First-principles data

- cubic gallium antimonide (GaSb) [F$\bar{4}$3m, #216], 30-degree Shockley partial, Burgers vector 1/6⟨112⟩, line along ⟨110⟩, glide plane (111), core structure: glide set, with its core atoms paired along the line, dipole array with cores 21 Å apart: dielectric-dependent r²SCAN hybrid on r²SCAN geometries (remark: the same calculation in HSE06 missed its lab check) highest occupied level relative to the bulk VBM, over both cores (bulk band gap 0.7 eV) 0.10 eV, lowest unoccupied state above the bulk valence band maximum, over both dislocation cores, for a bulk band gap of 0.7 eV 0.61 eV
- cubic Si [Fd$\bar{3}$m, #227], 90-degree Shockley partial, Burgers vector 1/6⟨112⟩, line along ⟨110⟩, glide plane (111), core structure: glide set, with the single-period reconstruction, dipole array with cores 19 Å apart: dielectric-dependent r²SCAN hybrid on r²SCAN geometries (remark: the same calculation in HSE06 missed its lab check) HOMO position above bulk E$_{v}$, bulk bandgap 1.14 eV 0.09 eV, LUMO energy above the bulk valence-band edge, with a bulk bandgap of 1.14 eV 0.96 eV
- cubic gallium phosphide (GaP) [F$\bar{4}$3m, #216], extrinsic Frank partial, Burgers vector 1/3⟨111⟩, line along ⟨110⟩, fault plane (111), lowest core structure found, dipole array with cores 19 Å apart: HSE06 on r²SCAN geometries (remark: this method missed its lab check; the cell has little or no gap, so it may not be converged; bands overlap or are partly filled) highest occupied level relative to the bulk VBM, over both cores (bulk band gap 2.23 eV) 0.94 eV, lowest unoccupied state above the bulk valence band maximum, over both dislocation cores, for a bulk band gap of 2.23 eV 1.10 eV